Computed values

When OH⁻ attack on a Ge(OH)F2-OGe(OH)3 cluster representing GeO2 with Ge–O bond rupture in aqueous medium (3 further explicit waters, etchant at 1 mol/L, associative path) is calculated with ωB97M-V/C-PCM//B3LYP-D4 (remark: this method missed its lab check; the change with temperature is unreliable), the log10 of the Eyring rate per bond in s⁻¹ (80 °C, 1 mol/L of etchant) is 3.8.

When the aqueous conversion of [Mg(C2H6O7P2)(H2O)4] (octahedral, singlet, ligand bound by 2 phosphoryl O, protonated at alcohol O and phosphoryl O ×2) to [Mg(C2H6O7P2)(H2O)5] (octahedral, singlet, ligand bound by 1 phosphoryl O, protonated at alcohol O and phosphoryl O ×2) (balanced by liquid water; ligand, in any protonation state: 1-hydroxyethane-1,1-diphosphonate) is calculated with ωB97M-V/SMD//B3LYP-D4 with 12 explicit outer waters and a learned potential's vibrations (remark: not checked against measurements; unsure by about 10 kJ/mol), the standard Gibbs energy change at 25 °C is 10.0 kJ/mol.

We ran RPBE on a 3-atom Rh cluster on W(110) (lowest form found, unreacted with the surface) (remark: the same calculation in r2SCAN+rVV10 missed its lab check) and found that its binding energy per atom against isolated adatoms (positive if bound) is 0.04 eV, its energy to detach one atom as an isolated adatom is 0.15 eV, its energy per atom relative to the bulk metal is -0.81 eV and its binding energy per atom against free atoms (positive if bound) is 5.80 eV.

When the reaction Ni* + CH3COOH(g) → Ni(CH3COO)* + H* (on O) at a top Ni atom (originally bonded to 5 O) on bare NiO(100) (1.38 nm² cell) is calculated with ωB97M-V//r²SCAN+rVV10 (remark: not checked against measurements), the reaction energy of the ligand's uptake is -1.35 eV.

When SiN(C(CH3)(NCH3))(CH3) adsorbed on Sc/Si-terminated ScSi(010) (axes c < a < b) is calculated with rev-vdW-DF2 (remark: the program warned about an electronic state), the shortest bond from adsorbate N to surface Sc is 2.26 Å, the shortest bond from adsorbate Si to surface Si is 2.31 Å, the shortest bond from adsorbate Si to surface Sc is 2.77 Å, the longest C-N bond length within the adsorbate is 1.48 Å, the C-C bond length within the adsorbate is 1.50 Å and the N-Si bond length within the adsorbate is 1.98 Å.

When solid Zn2(C6H14NO)2(Et)2 (C6H14NO has SMILES CC([O-])CCN(C)C) (molecular crystal, space group P-1, 2 formula units per primitive cell) is calculated with rev-vdW-DF2 (remark: this method missed its lab check on differences between like compounds; melting and decomposition are ignored; this method overstates metal-organics' vapor pressures, on average over tenfold; the volume may be wrong, to judge by measurements; this functional's sublimation energies depend on the pseudopotentials), the log10 of the vapor pressure in Pa (25 °C) is -5.5, the log10 of the vapor pressure in Pa (125 °C) is 0.4, the log10 of the vapor pressure in Pa (175 °C) is 2.4, the log10 of the vapor pressure in Pa (225 °C) is 3.9 and the sublimation temperature at a vapor pressure of 1 Torr is 441 K.

When a Hf interstitial defect in elemental silicon (in its lowest form at each charge) is calculated with r2SCAN meta-GGA (remark: the spin is unsure), the isotropic principal value of the elastic dipole (positive if it expands the crystal) (charge +1, Fermi level at the valence band top) is 8.4 eV.

We ran r²SCAN+rVV10 on wurtzite GaN with 8.33% Gd on the cation sublattice (stress-free, one quasi-random Ga44Gd4N48 cell) and found that its density is 6.390 g/cm³, its effective polar phonon frequency (perpendicular to c) is 532 cm-1 and its effective polar phonon frequency (along c) is 495 cm-1.